Simulation summary

compound	space group	system	functional	remark	result
Ba3Pt7Pd2	C2/m	-	HSE06	-	density of states within about 0.4 eV of the Fermi level 0.395 states/eV per atom
SrLa2InN	P2/m	Al_In, 1-in-6 replacement	r²SCAN	-	density of states within about 0.4 eV of the Fermi level 0.505 states/eV per atom
InAl2C	P63/mmc	Pb_In, 1-in-8 replacement	HSE06	-	density of states within about 0.4 eV of the Fermi level 0.136 states/eV per atom
Zr3Ti3Ge2P	P-62m	neutral Ge vacancy, 27-atom cell	r²SCAN	-	density of states within about 0.4 eV of the Fermi level 0.562 states/eV per atom
Ga4NP2Sb	P3m1	-	r²SCAN	-	density of states within about 0.4 eV of the Fermi level 0.099 states/eV per atom
TaCo2	Fd-3m	-	HSE06	doubtful: the cell isn't fully relaxed	density of states within about 0.4 eV of the Fermi level 0.584 states/eV per atom; spin polarisation near the Fermi level -22.05 %; largest spin moment on one atom 2.257 μB
La3Ni2O6	I4/mmm	N substituting for O (4-fold site), 1 in 18	PBEsol	-	density of states within about 0.4 eV of the Fermi level 0.639 states/eV per atom; spin polarisation near the Fermi level -28.02 %; net spin moment of the cell 2.929 μB; largest spin moment on one atom 0.394 μB
Ag7Al	C2/m	Al_Ag^0 (next to 12 Ag), 32-atom host supercell	PBEsol	-	density of states within about 0.4 eV of the Fermi level 0.282 states/eV per atom
TiRh4Zn2Ge	P4/mmm	-	rev-vdW-DF2	-	density of states within about 0.4 eV of the Fermi level 0.346 states/eV per atom
CaMg3Al8	P3m1	v_Al^0 (site 4 of 4), 36-atom host supercell	LDA	-	density of states within about 0.4 eV of the Fermi level 0.436 states/eV per atom
La2Pd3AuSb4	P-4m2	neutral Sb vacancy (site 1 of 3), 30-atom cell	HSE12s	-	density of states within about 0.4 eV of the Fermi level 0.312 states/eV per atom
Nb2Al3Pt3	Pmmn	-	LDA	-	density of states within about 0.4 eV of the Fermi level 0.665 states/eV per atom
Ir	I4/mmm	As substituting for Ir, 1 in 36	HSE06	-	density of states within about 0.4 eV of the Fermi level 0.705 states/eV per atom
MgTiTa	P4/nmm	Sc_Ta, 1-in-8 replacement	MS1	-	density of states within about 0.4 eV of the Fermi level 0.978 states/eV per atom
MnCoGe	P63/mmc	Ru substituting for Co, 1 in 12	HSE06	-	density of states within about 0.4 eV of the Fermi level 0.277 states/eV per atom; spin polarisation near the Fermi level 0.23 %; net spin moment of the cell 53.52 μB; largest spin moment on one atom 3.785 μB
Ta4V3Rh	P4/mmm	Mo_Ta, 1-in-16 replacement	r²SCAN	-	density of states within about 0.4 eV of the Fermi level 1.021 states/eV per atom